| crystal | space group | case | theory | conduction band minimum below the vacuum level [eV] |
|---|---|---|---|---|
| (11-20)-oriented TiSiC2 surface | No. 156 | 9.7 Å slab | HSEsol | 2.98 |